DFT results

the hcp Ru(0001) / 7.3 C atoms per nm² / CsCl-type NiAl(110) junction (stacking listed from the bottom, 13:7 coincidence supercell, up to 1.1% strain, close-packed rows aligned) was studied in DFT (r2SCAN) (remark: an idealized interface; a lower structure may exist), where its average Bader charge of C atoms in the interlayer equals -0.92 e, its d_min(C-Al) equals 2.18 angstrom, its d_min(C-Ni) equals 1.87 angstrom and its d_min(C-Ru) equals 1.95 angstrom.
an N dangling bond (backed by two Si) with added H near the interface of nitrided SiO2 on Si(110) (0.2 Å into the Si from interface 2) was studied in DFT (r2SCAN) (remark: one site in one model; the defect moves or rebonds away from this site; a lower structure may be missing; the same calculation in HSE06 missed its lab check), where its binding energy of H relative to a free H atom (positive if bound), charge state 0 before and after binding equals 3.35 eV, its H detachment energy to a free atom (electron chemical potential at the Si valence band top, positive if bound) equals 3.01 eV, its energy required to remove H as a free atom with EF at the center of the Si bandgap equals 3.35 eV and its binding energy referenced to a single H atom in vacuum (n-type limit with EF at the Si CBM, positive for exothermic binding) equals 3.35 eV.
A vacancy on the Si sublattice paired with Si-site C in zinc-blende SiGe (alloy with ordered site occupancy, spin-only moment 1 μ_B at charge state +1, 0 μ_B at charge state 0) was studied in hybrid DFT (HSE06) (remark: the same atoms are lower as another defect; the spin is unsure; may be a broken-symmetry spin state; such barriers missed their lab check, and real ones can be far lower), where its Marcus barrier for electron capture in charge state +1 equals 1.58 eV, its classical hole-capture energy barrier from the crossing of the configuration-coordinate curves, initial charge 0 equals 0.00 eV and its activation barrier for capture of a hole at charge 0, Marcus model equals 0.00 eV.
Within PBE0-D3(BJ)//ωB97X-D3(BJ), the gas-phase dissociative electron attachment e⁻ + tBuCOOH → (CH3)2CC(O)OH + CH3⁻ (parent molecule: pivalic acid) (remark: not checked against measurements) is found to have a thermodynamic threshold energy at 0 K of 3.19 eV.